DFT results

| Formula | Symmetry | Case | Functional | Remark | Result |
|---|---|---|---|---|---|
| Ga3BAs4 | Cm, No. 8 | - | SevenNet-l3i5+D3(BJ) (machine-learned potential) | - | cell volume per atom 19.8 Å3/atom |
| CClN | Pmmn, No. 59 | - | HSE06+D3 | doubtful | m_e* 0.74 mₑ |
| NiSn2P3 | Cm | - | DFT (LDA) | - | E_form -0.14 eV/atom |
| CrTa4ZrB6 | P2/m, No. 10 | - | MACE-MPA-0 (machine-learned potential) | - | bulk modulus K 278 GPa |
| Zr4N3 | Cmmm, No. 65 | -1.2% (001) biaxial strain | PET-OMAD-S (machine-learned potential) | - | cell volume per atom 13.3 Å3/atom |
| Pt3Co4Ge4 | P3m1, No. 156 | - | DFT-PBEsol | - | E_form -0.23 eV/atom |
| Hf2Ir2Co2ZnIn | P-4m2, No. 115 | - | TPSS | - | net magnetic moment μ 0.14 μ_B/atom |
| rock-salt cupric oxide | - | - | DFT (LDA) | - | bulk modulus K 236 GPa |